| Formula | Space group | Case | Theory | Remark | Result | observed |
|---|---|---|---|---|---|---|
| HgCu2SiSeS2Te | Cm | +3% uniaxial strain along [001] | PBEsol | doubtful: the gap is so narrow that the bands may be inverted | mean electron mass 0.10 electron masses | - |
| AuIrZr2 | Pmc21 | - | r2SCAN | - | density 12.21 g/cm³; mean distance to the nearest neighbour 2.739 Å; lattice constant a 4.403 Å; lattice constant b 5.570 Å; lattice constant c 6.339 Å; mean distance from the Ir site to its 11 nearest neighbours 2.937 Å | - |
| ZnSnO2 | Imma | - | r2SCAN+D3(BJ) | - | hole mass (harmonic mean over directions) 0.824 m_e | - |
| CrRbS2O8 | P-3 | - | r2SCAN | - | energy of formation -1.90 eV per atom | - |
| TiHf2SiO8 | Cmm2 | -2% biaxial strain in the (001) plane | LDA | - | hole mass (harmonic mean over directions) 2.066 m_e | - |
| Sc6SiTe4S | C2/m | - | HSE06 | without LO-TO splitting | top optical phonon 405 cm⁻¹ | - |
| titanium(III) sulfide (Ti2S3) | R-3 | +1.5% uniaxial strain along [11-20] | HSE06 | - | density of states within about 0.2 eV of the Fermi level 0.351 states/eV per atom; energy relative to the unstrained cell 1.846 meV/atom; uniaxial stress, positive in tension 2.171 GPa | - |
| Ga2Ti | Cmmm | +1.2% uniaxial strain along [010] | r2SCAN-L | - | theoretical band gap 0.00 eV | - |
| C16H11BrO | P1 | - | HSE06+D3 | - | theoretical smallest direct gap 3.168 eV | - |
| AgCNSe | Pnnm | -1.2% biaxial strain in the (010) plane | HSE06 | - | theoretical smallest direct gap 3.125 eV | - |
| In2NiCu2Ag3 | R3m | at 20 GPa | LAK | - | density of states within about 0.2 eV of the Fermi level 0.253 states/eV per atom | - |
| RhSrBaH5 | Imm2 | - | PBEsol | - | volume 14.6 Å³ per atom | - |
| NiPt5 | P4/mmm | spins ferromagnetic | r2SCAN | doubtful | energy of formation -0.06 eV per atom | - |
| ordered Mg0.5Zn0.5Se | R3m | - | SevenNet-0 (machine-learned potential) | - | shear modulus (Hill average) 19.03 GPa; Young's modulus (Hill average) 50.73 GPa; elastic constant C11 80.75 GPa; elastic constant C12 37.25 GPa; elastic constant C13 31.91 GPa; elastic constant C33 93.23 GPa | - |
| Ga2Co5Mn | I4/mmm | - | r2SCAN | - | density of states within about 0.2 eV of the Fermi level 0.337 states/eV per atom; spin polarisation near the Fermi level 19.93 %; largest spin moment on one atom 3.162 μB | - |
| IrBaGeO6 | P312 | - | r2SCAN | - | density of states within about 0.2 eV of the Fermi level 0.180 states/eV per atom; spin polarisation near the Fermi level 79.95 %; largest spin moment on one atom 1.535 μB | - |
| Ti2N2Te | P-3m1 | - | r2SCAN | - | density 5.835 g/cm³; mean distance to the nearest neighbour 2.221 Å; lattice constant a 3.451 Å; lattice constant c 6.936 Å; mean distance from the Te site to its 12 nearest neighbours 3.170 Å | - |
| Ag8Ta | I4/mmm | - | SevenNet-0 (machine-learned potential) | - | volume 17.8 Å³ per atom | - |
| W3Mo4 | I4/mmm | - | r2SCAN | doubtful | density of states within about 0.2 eV of the Fermi level 0.458 states/eV per atom | - |
| SnH2F2 | C2/c | at 1 GPa | rev-vdW-DF2 | - | theoretical band gap 4.79 eV | - |
| Pb3Te2Br2 | C2/m | - | PBEsol | - | mean distance from the Te site to its 5 nearest neighbours 3.166 Å | - |
| GaBSb2 | R3m | - | LDA | - | energy of formation 0.28 eV per atom | - |
| FeZn7 | Fm-3m | - | WC | - | theoretical band gap 0.00 eV | - |
| SnPtRhSc | I-4m2 | +4.5% biaxial strain in the (110) plane | PBEsol | - | volume 17.7 Å³ per atom | - |
| In7GaTe3Se5 | P3m1 | -1.5% biaxial strain in the (0001) plane | HSE06+D3 | - | strain normal to the (0001) plane 0.999 % | - |
| Zn3Li4 | I4/mmm | on the lattice of Ag4Zn3 | r2SCAN | - | density of states within about 0.2 eV of the Fermi level 0.309 states/eV per atom | - |
| tungsten digermanide (WGe2) | I4/mmm | +2.4% biaxial strain in the (110) plane | PBEsol | - | density of states within about 0.2 eV of the Fermi level 0.327 states/eV per atom; mean Fermi velocity 4.672 10⁵ m/s; energy relative to the unstrained cell 23.26 meV/atom; mean in-plane stress, positive in tension 9.858 GPa | - |
| C22H2F10O2Se3 | P-1 | - | rVV10 | - | volume 13.1 Å³ per atom | - |
| AgCo2Mg6 | P-3m1 | - | r2SCAN+SOC | - | theoretical band gap 0.00 eV | - |
| hexagonal cadmium sulfide | - | +2% biaxial strain in the (10-10) plane | PBEsol | doubtful | mean electronic relative permittivity 6.371; long-wavelength refractive index (mean over directions) 2.524 | unstrained CdS (P63mc): electronic permittivity 5.32, refractive index 2.6 (at 530 nm) |
| Co2Al2Ge | P-3m1 | - | HSE06 | - | theoretical band gap 0.00 eV | - |
| BaAs2O6 | C2/c | - | r2SCAN | - | volume 14.2 Å³ per atom | - |